{"formula": "Hf₄NZn₂", "sg": "Fd-3m, cubic", "case": "(100)-oriented surface", "xc": "r²SCAN+rVV10", "surface energy per unit area [J m⁻²]": 2.51}
{"formula": "SrPd3Bi2", "sg": "C2/m", "case": "(100) surface", "xc": "the study of adsorption in HSE06+D4 (starting from r²SCAN's structures)", "ΔE_H* (HSE06+D4) [eV]": -0.23, "ΔE_S* (HSE06+D4) [eV]": -1.13, "E_ads(H) − E_ads(S) (HSE06+D4) [eV]": 0.90}
{"formula": "H₆OsSr₂", "sg": "Fm-3m, cubic", "xc": "an optimally tuned hybrid (PBE-based)", "optimally tuned α_SR [%]": 19.5, "second central moment of the Wannier function used in the tuning procedure [Å²]": 2.39}
{"formula": "IrN₃₆W₁₇Zn₁₈", "sg": "P1, triclinic", "case": "(01-1)-oriented surface", "xc": "r2SCAN", "surface energy per unit area [J m⁻²]": 1.75}
{"formula": "Cr3Si-type triniobium aluminide", "case": "(110)-oriented surface", "xc": "r2SCAN", "electron work function [eV]": 3.99}
{"formula": "Sc3MgAg4", "sg": "R-3m", "case": "(01-15) surface", "xc": "r2SCAN", "electron work function [eV]": 3.41}
{"formula": "Lu₃O₇Sb", "sg": "Cmcm, orthorhombic", "xc": "HSE06", "calculated band gap [eV]": 4.63}
{"formula": "GeSSe", "sg": "P2₁/c, monoclinic", "xc": "r²SCAN+rVV10", "compression modulus [GPa]": 16}
{"formula": "Al₃C₆Ti₄", "sg": "P6₃/mmc, hexagonal", "xc": "r2SCAN", "net magnetization [Bohr magnetons per atom]": 0.00}
{"formula": "N₂Tm₃", "sg": "P-3m1, trigonal", "xc": "r²SCAN+D4", "energy of exfoliation [meV/Å²]": 166.2, "exfoliation energy E_exf (dispersion term omitted) [meV/Å²]": 155.22}
{"formula": "TaNbTe4", "sg": "P1", "xc": "r²SCAN+D4", "compression modulus [GPa]": 38}
{"formula": "AsO₅Sb", "sg": "P2₁2₁2₁, orthorhombic", "xc": "r²SCAN for the defects, against the other code's G0W0 band edges", "p-type pinning level above the G0W0 valence band edge [eV]": 2.00, "n-type Fermi-level limit below the G₀W₀ conduction band edge [eV]": -0.86}
{"formula": "AgAlHg₂Te₄", "sg": "I-42m, tetragonal", "xc": "r²SCAN+rVV10", "theoretical density [g/cm^3]": 6.70, "formation energy with respect to competing phases [meV/atom]": 2, "atomization energy per atom [eV/atom]": 2.58}
{"formula": "FeHf₃N", "sg": "Cmcm, orthorhombic", "xc": "r2SCAN", "theoretical density [g/cm^3]": 12.88, "formation energy with respect to competing phases [meV/atom]": 32, "atomization energy per atom [eV/atom]": 6.58, "N(E_F) [per eV per atom]": 0.57}
{"formula": "sodium lutetium sulfide (NaLuS₂)", "sg": "R-3m, rhombohedral", "xc": "r²SCAN+rVV10", "theoretical density [g/cm^3]": 5.12, "formation energy with respect to competing phases [meV/atom]": -182, "atomization energy per atom [eV/atom]": 5.09}
{"formula": "KPdSn3", "sg": "I4mm", "xc": "r2SCAN", "net magnetization [Bohr magnetons per atom]": 0.00}
{"formula": "AlCu₂Sm", "sg": "Pnma, orthorhombic", "xc": "r2SCAN", "formation enthalpy [eV/atom]": -0.32}
{"formula": "delta-Sb₂Te", "case": "(0001)-oriented surface", "xc": "r²SCAN+D4", "surface energy per unit area [J m⁻²]": 0.17}
{"formula": "BaAuO2", "sg": "C2/m", "xc": "r2SCAN", "rigidity modulus [GPa]": 26, "modulus of elasticity in tension [GPa]": 71}
{"formula": "HfS₄Sr₂", "sg": "Pbca, orthorhombic", "xc": "r2SCAN", "theoretical density [g/cm^3]": 4.40, "formation energy with respect to competing phases [meV/atom]": 48, "atomization energy per atom [eV/atom]": 5.26}
{"formula": "Ti4OsBi2", "sg": "I4/mcm", "xc": "r2SCAN", "formation enthalpy [eV/atom]": -0.36}
{"formula": "AgCu2PTe4", "sg": "I-42m", "case": "(112) surface, sites: 1", "xc": "RPA, on RPBE's structures", "remark": "relaxed again to a volume 9% larger than its try's", "H adsorption energy (RPA) [eV]": -0.50, "Cl adsorption energy (RPA) [eV]": -0.49, "E_ads(H) − E_ads(Cl) (RPA) [eV]": -0.01}
{"formula": "CuHgTe₂", "sg": "I-42d, tetragonal", "case": "(213)-oriented surface", "xc": "r²SCAN+rVV10", "surface energy per unit area [J m⁻²]": 0.45}
{"formula": "Cl₄GdNa", "sg": "P-1, triclinic", "xc": "r2SCAN", "volume [Å³/atom]": 25.7}
{"formula": "CaFeLaO₆W", "sg": "P1, triclinic", "xc": "r²SCAN+U", "calculated smallest valence-to-conduction band separation at the same k-point [eV]": 1.44}
{"formula": "Al₇Zn₅", "sg": "P-3m1, trigonal", "xc": "r2SCAN", "transport spin polarization (negative if minority spins dominate) [%]": 0.00, "lowest plasma frequency ω_p along any direction [eV]": 8.05, "largest principal value of the plasma frequency tensor [eV]": 9.02, "resistivity scaling figure of merit ρ_0 × λ [10⁻¹⁶ Ω m²]": 8.4, "ρ_0λ along the optimal transport axis [10⁻¹⁶ Ω m²]": 7.8, "(ρλ)_max (worst axis) [10⁻¹⁶ Ω m²]": 10.0}
{"formula": "Ag2HgGeTeS3", "sg": "Cm", "xc": "r²SCAN+rVV10", "theoretical density [g/cm^3]": 6.06, "formation energy with respect to competing phases [meV/atom]": 41, "atomization energy per atom [eV/atom]": 3.08}
{"formula": "Zn16Ge15SiAs8P24", "sg": "P1", "case": "(110) surface", "xc": "r2SCAN", "surface energy per unit area [J m⁻²]": 0.88}
{"formula": "CuInMg₂Se₄", "sg": "Cm, monoclinic", "xc": "HSE06", "calculated band gap [eV]": 1.00}
{"formula": "CuSb₃Ti₂", "sg": "P-4m2, tetragonal", "case": "(001)-oriented surface", "xc": "the study of adsorption in HSE06 (starting from r²SCAN's structures)", "hydrogen adsorption energy calculated with the HSE06 hybrid functional [eV]": -0.06}
{"formula": "CuGaSSe", "sg": "I2₁2₁2₁, orthorhombic", "case": "(110)-oriented surface", "xc": "band alignment (HSE06, as a correction to r²SCAN+rVV10)", "HSE06 limiting barrier height for carriers from CdTe [eV]": 0.07, "hole barrier height Φ_h from CdTe (HSE06, most stable facet) [eV]": 0.07, "HSE06 conduction band offset relative to CdTe for the most stable surface [eV]": 0.14}
{"formula": "As4Se4", "sg": "P21/c", "xc": "r²SCAN+rVV10", "equilibrium crystal shape (ECS) elongation": 1.12, "flatness of the equilibrium crystal habit": 1.03, "proportion of the equilibrium particle surface occupied by the dominant facet type [%]": 20, "formation energy of a 5 nm nanoparticle [eV/atom]": -0.068}